Simulation summary

Sr2MnSnO6 [I4/m] by PET-OMat-S (machine-learned potential) => lowest optical phonon frequency at Γ (imaginary shown as negative) -43.50 cm⁻¹
ordered SnSi$_{1.5}$Ge$_{0.5}$C$_{2}$ [R3m, No. 160], at p = 1.5 GPa by PET-OMAD-S (machine-learned potential) => lowest optical phonon frequency at Γ (imaginary shown as negative) 64.71 cm⁻¹
BaFe2Se4 [I4/m] by MACE-MPA-0 (machine-learned potential) (remark: not the ground state) => lowest optical phonon frequency at Γ (imaginary shown as negative) 43.65 cm⁻¹
MnGe (manganese monogermanide) [P6/mmm, No. 191], using the MnSn cell parameters by hybrid DFT (HSE06) => lowest optical phonon frequency at Γ (imaginary shown as negative) 58.08 cm⁻¹
SrScZn4 [Pmmm] by DFT-PBEsol => lowest optical phonon frequency at Γ (imaginary shown as negative) 85.17 cm⁻¹
In2Te2BrI [Cm] by PET-OMat-S+D3(BJ) (machine-learned potential) => lowest optical phonon frequency at Γ (imaginary shown as negative) 20.64 cm⁻¹
YAl$_{2}$S$_{3}$ [P$\bar{3}$m1, No. 164] by hybrid DFT (HSE06) => lowest optical phonon frequency at Γ (imaginary shown as negative) 117.2 cm⁻¹
ordered Hf$_{0.5}$Ti$_{0.5}$O$_{2}$ [P2$_{1}$/m, No. 11] by DFT-PBEsol => lowest optical phonon frequency at Γ (imaginary shown as negative) 62.07 cm⁻¹
ordered Ga$_{0.4}$Al$_{0.6}$As$_{0.6}$Sb$_{0.4}$ [Imm2, No. 44], (001) biaxial strain, ε = -1.5% by DFT (r2SCAN) => lowest optical phonon frequency at Γ (imaginary shown as negative) 53.74 cm⁻¹
W$_{2}$CuAl [Pmmm, No. 47] by PET-OMAD-S (machine-learned potential) => lowest optical phonon frequency at Γ (imaginary shown as negative) -48.39 cm⁻¹
B2 rhodium aluminide, (111) biaxial strain, ε = -2% by PET-OMat-S (machine-learned potential) => lowest optical phonon frequency at Γ (imaginary shown as negative) 254.6 cm⁻¹
BaLaAgO$_{4}$ [I4mm, No. 107] by DFT (r2SCAN) => lowest optical phonon frequency at Γ (imaginary shown as negative) -39.25 cm⁻¹
cassiterite (tin dioxide) by DFT (r2SCAN) => lowest optical phonon frequency at Γ (imaginary shown as negative) 119.1 cm⁻¹, average κ$_{L}$ at 300 K 43.74 W/m-K, κ$_{ph}$(300 K) perpendicular to the c axis 36.64 W/m-K, c-axis lattice thermal conductivity at 300 K 57.94 W/m-K, average lattice thermal conductivity of the isotopically pure crystal at 300 K 46.27 W/m-K [lab value: thermal conductivity 30.4 W/(m K) (328 K), thermal conductivity 55 W/(m K) (rutile, in the basal plane), thermal conductivity 51.4 W/(m K) (tetragonal, single crystal, along c, 298 K, laser flash)]
ordered LaNi$_{4}$Si$_{0.5}$Ge$_{0.5}$ [Immm, No. 71] by DFT (r2SCAN) => lowest optical phonon frequency at Γ (imaginary shown as negative) 73.57 cm⁻¹
ordered NbW$_{0.5}$Mo$_{0.5}$ [P4mm, No. 99] by DFT-PBEsol => lowest optical phonon frequency at Γ (imaginary shown as negative) 132.2 cm⁻¹, phonon resistivity ρ$_{ph}$ perpendicular to c at T = 300 K 4.337 micro-ohm cm, c-axis electron-phonon resistivity at 300 K 4.814 micro-ohm cm, λ$_{ep}$ 0.261, electronic mean free path at T = 300 K 16.27 nm
Heusler ZrPd$_{2}$Al, (001) biaxial strain, ε = +3% by MACE-MPA-0 (machine-learned potential) => lowest optical phonon frequency at Γ (imaginary shown as negative) 86.47 cm⁻¹
SrBiAsO$_{6}$ [P312, No. 149], (0001) biaxial strain, ε = +2.4% by PET-OMAD-S (machine-learned potential) => lowest optical phonon frequency at Γ (imaginary shown as negative) 113.1 cm⁻¹
CuAlBi [P63mc] by hybrid DFT (HSE06) => lowest optical phonon frequency at Γ (imaginary shown as negative) 24.58 cm⁻¹
ordered In$_{0.4}$Ga$_{0.4}$Al$_{0.2}$As [I$\bar{4}$m2, No. 119] by DFT-PBEsol => lowest optical phonon frequency at Γ (imaginary shown as negative) 45.86 cm⁻¹
Zn$_{3}$STe$_{2}$ [P$\bar{3}$m1, No. 164] by DFT-PBEsol => lowest optical phonon frequency at Γ (imaginary shown as negative) -41.86 cm⁻¹
CdGa$_{4}$P$_{4}$Se [R3m, No. 160], using the CdGa$_{4}$As$_{4}$Se cell parameters by PET-OMat-S+D3(BJ) (machine-learned potential) => lowest optical phonon frequency at Γ (imaginary shown as negative) 34.07 cm⁻¹
Mo$_{2}$Ag$_{2}$Cu [I4mm, No. 107], +2.4% axial strain along [001] at fixed cross-section by DFT (r2SCAN) => lowest optical phonon frequency at Γ (imaginary shown as negative) 70.01 cm⁻¹
InGa$_{3}$NAs$_{3}$ [Pm, No. 6] by DFT-PBEsol => lowest optical phonon frequency at Γ (imaginary shown as negative) 52.35 cm⁻¹
Hf$_{2}$PtS$_{6}$ [P$\bar{3}$m1, No. 164], +2% axial strain along [11$\bar{2}$0] at fixed cross-section by HSE06+D3 => lowest optical phonon frequency at Γ (imaginary shown as negative) 14.92 cm⁻¹